Calculated properties

formula & space group & method & result \\
\hline
Sr10MgRu4O20 & I4/m & r²SCAN & mean Bader effective charge Q$_{B}$ of Sr 1.60 e; mean Bader effective charge Q$_{B}$ of Mg 1.75 e; mean Bader effective charge Q$_{B}$ of Ru 1.96 e; mean Bader effective charge Q$_{B}$ of O -1.28 e \\
quasi-skutterudite Ca$_{3}$Ir$_{4}$Sn$_{13}$ & - & r²SCAN & mean Bader effective charge Q$_{B}$ of Ca 1.41 e; mean Bader effective charge Q$_{B}$ of Ir -1.43 e; mean Bader effective charge Q$_{B}$ of Sn 0.12 e \\
monoclinic Pd1 Sn1 Sr1 & P2$_{1}$/c & r²SCAN & mean Bader effective charge Q$_{B}$ of Sr 1.39 e; mean Bader effective charge Q$_{B}$ of Pd -1.02 e; mean Bader effective charge Q$_{B}$ of Sn -0.37 e \\
orthorhombic dicesium disulfide (Cs$_{2}$S$_{2}$) & Immm & r²SCAN+rVV10 & mean Bader effective charge Q$_{B}$ of Cs 0.79 e; mean Bader effective charge Q$_{B}$ of S -0.79 e \\
tetragonal Ca2 Cs1 P2 Rb1 & P4mm & r²SCAN+rVV10 & mean Bader effective charge Q$_{B}$ of Cs 0.67 e; mean Bader effective charge Q$_{B}$ of Rb 0.74 e; mean Bader effective charge Q$_{B}$ of Ca 1.38 e; mean Bader effective charge Q$_{B}$ of P -2.08 e \\
tetragonal Ir5 Nb4 Zn1 & P4/mmm & r²SCAN & mean Bader effective charge Q$_{B}$ of Nb 1.28 e; mean Bader effective charge Q$_{B}$ of Ir -1.13 e; mean Bader effective charge Q$_{B}$ of Zn 0.53 e \\
monoclinic Ca3 O12 Ru4 Sr1 & Pm & r²SCAN & mean Bader effective charge Q$_{B}$ of Sr 1.61 e; mean Bader effective charge Q$_{B}$ of Ca 1.61 e; mean Bader effective charge Q$_{B}$ of Ru 1.83 e; mean Bader effective charge Q$_{B}$ of O -1.15 e \\
monoclinic P5 Zr6 & C2/m & r²SCAN & mean Bader effective charge Q$_{B}$ of Zr 1.56 e; mean Bader effective charge Q$_{B}$ of P -1.87 e \\
tetragonal La1 Mg1 O6 Ra1 Ru1 & I$\bar{4}$ & r²SCAN & mean Bader effective charge Q$_{B}$ of Ra 1.61 e; mean Bader effective charge Q$_{B}$ of La 2.17 e; mean Bader effective charge Q$_{B}$ of Mg 1.76 e; mean Bader effective charge Q$_{B}$ of Ru 2.07 e; mean Bader effective charge Q$_{B}$ of O -1.27 e \\
Ba2Au3Zn & Fmmm & r²SCAN & mean Bader effective charge Q$_{B}$ of Ba 1.32 e; mean Bader effective charge Q$_{B}$ of Au -0.89 e; mean Bader effective charge Q$_{B}$ of Zn 0.03 e \\
monoclinic Cu1 Ni4 Pd1 & C2/m & r²SCAN & mean Bader effective charge Q$_{B}$ of Ni 0.08 e; mean Bader effective charge Q$_{B}$ of Pd -0.39 e; mean Bader effective charge Q$_{B}$ of Cu 0.08 e \\
LaAg5 & P6/mmm & r²SCAN & mean Bader effective charge Q$_{B}$ of La 1.61 e; mean Bader effective charge Q$_{B}$ of Ag -0.32 e \\
tetragonal tantalum tetratelluride (TaTe$_{4}$) & P4/mcc & r²SCAN+rVV10 & mean Bader effective charge Q$_{B}$ of Ta 1.33 e; mean Bader effective charge Q$_{B}$ of Te -0.33 e \\
orthorhombic C$_{6}$H$_{3}$I$_{3}$ & P2$_{1}$2$_{1}$2$_{1}$ & r²SCAN+rVV10 & mean Bader effective charge Q$_{B}$ of C -0.11 e; mean Bader effective charge Q$_{B}$ of H 0.09 e; mean Bader effective charge Q$_{B}$ of I 0.12 e \\
tetragonal As1 Ni9 Sb2 & P4/mmm & r²SCAN & mean Bader effective charge Q$_{B}$ of Ni -0.05 e; mean Bader effective charge Q$_{B}$ of Sb 0.31 e; mean Bader effective charge Q$_{B}$ of As -0.20 e \\
tetragonal Pd1 Pt2 Sb1 & P4/mmm & r²SCAN & mean Bader effective charge Q$_{B}$ of Pt -0.41 e; mean Bader effective charge Q$_{B}$ of Pd -0.08 e; mean Bader effective charge Q$_{B}$ of Sb 0.89 e \\
tetragonal Cu4 Ni1 Zn15 & P4/mmm & r²SCAN & mean Bader effective charge Q$_{B}$ of Ni -0.29 e; mean Bader effective charge Q$_{B}$ of Cu -0.19 e; mean Bader effective charge Q$_{B}$ of Zn 0.07 e \\
trigonal Np1 O6 Os1 Pb1 & P$\bar{3}$1c & r²SCAN+U & mean Bader effective charge Q$_{B}$ of Pb 1.53 e; mean Bader effective charge Q$_{B}$ of Np 2.67 e; mean Bader effective charge Q$_{B}$ of Os 2.32 e; mean Bader effective charge Q$_{B}$ of O -1.09 e \\
orthorhombic Ba5 O10 Ta2 & Cmc2$_{1}$ & r²SCAN & mean Bader effective charge Q$_{B}$ of Ba 1.57 e; mean Bader effective charge Q$_{B}$ of Ta 2.90 e; mean Bader effective charge Q$_{B}$ of O -1.37 e \\
triclinic Cr2 V6 W1 & P$\bar{1}$ & r²SCAN & mean Bader effective charge Q$_{B}$ of V 0.31 e; mean Bader effective charge Q$_{B}$ of W -1.07 e; mean Bader effective charge Q$_{B}$ of Cr -0.40 e \\
trigonal Br6 Cs1 Cu1 Tc1 & P312 & r²SCAN+rVV10 & mean Bader effective charge Q$_{B}$ of Cs 0.87 e; mean Bader effective charge Q$_{B}$ of Cu 0.67 e; mean Bader effective charge Q$_{B}$ of Tc 1.39 e; mean Bader effective charge Q$_{B}$ of Br -0.49 e \\
rhombohedral Rb8 Tl11 & R$\bar{3}$c & r²SCAN & mean Bader effective charge Q$_{B}$ of Rb 0.69 e; mean Bader effective charge Q$_{B}$ of Tl -0.50 e \\
Cs2NaBi & Cmcm & r²SCAN+rVV10 & mean Bader effective charge Q$_{B}$ of Cs 0.65 e; mean Bader effective charge Q$_{B}$ of Na 0.68 e; mean Bader effective charge Q$_{B}$ of Bi -1.97 e \\
monoclinic Ge1 La2 Ni2 & C2/c & r²SCAN & mean Bader effective charge Q$_{B}$ of La 1.24 e; mean Bader effective charge Q$_{B}$ of Ni -0.72 e; mean Bader effective charge Q$_{B}$ of Ge -1.03 e \\
orthorhombic calcium indium sulfide (CaIn$_{2}$S$_{4}$) & Cccm & r²SCAN & mean Bader effective charge Q$_{B}$ of Ca 1.59 e; mean Bader effective charge Q$_{B}$ of In 1.34 e; mean Bader effective charge Q$_{B}$ of S -1.07 e \\
hexagonal Ce1 Ga2 & P6/mmm & r²SCAN & mean Bader effective charge Q$_{B}$ of Ce 1.43 e; mean Bader effective charge Q$_{B}$ of Ga -0.72 e \\
rhombohedral Br6 Ge1 Li2 Sn1 & R3 & r²SCAN+rVV10 & mean Bader effective charge Q$_{B}$ of Li 0.91 e; mean Bader effective charge Q$_{B}$ of Sn 1.19 e; mean Bader effective charge Q$_{B}$ of Ge 1.02 e; mean Bader effective charge Q$_{B}$ of Br -0.67 e \\
monoclinic Co2 Mg5 Sc4 & P2/m & r²SCAN & mean Bader effective charge Q$_{B}$ of Sc 1.24 e; mean Bader effective charge Q$_{B}$ of Mg 0.15 e; mean Bader effective charge Q$_{B}$ of Co -2.86 e \\
rhombohedral Al4 Co2 Ir1 Ni1 & R$\bar{3}$m & r²SCAN & mean Bader effective charge Q$_{B}$ of Co -1.27 e; mean Bader effective charge Q$_{B}$ of Ni -1.94 e; mean Bader effective charge Q$_{B}$ of Ir -3.65 e; mean Bader effective charge Q$_{B}$ of Al 2.03 e \\
VCr2Ga & Ama2 & r²SCAN & mean Bader effective charge Q$_{B}$ of V 0.56 e; mean Bader effective charge Q$_{B}$ of Cr 0.17 e; mean Bader effective charge Q$_{B}$ of Ga -0.91 e \\
tetragonal Al1 F1 Ge1 Sr1 & P4/nmm & r²SCAN & mean Bader effective charge Q$_{B}$ of Sr 1.60 e; mean Bader effective charge Q$_{B}$ of Al 1.72 e; mean Bader effective charge Q$_{B}$ of Ge -2.44 e; mean Bader effective charge Q$_{B}$ of F -0.87 e \\
Ra3V2Se8 & R-3m & r²SCAN+rVV10 & mean Bader effective charge Q$_{B}$ of Ra 1.54 e; mean Bader effective charge Q$_{B}$ of V 1.45 e; mean Bader effective charge Q$_{B}$ of Se -0.94 e \\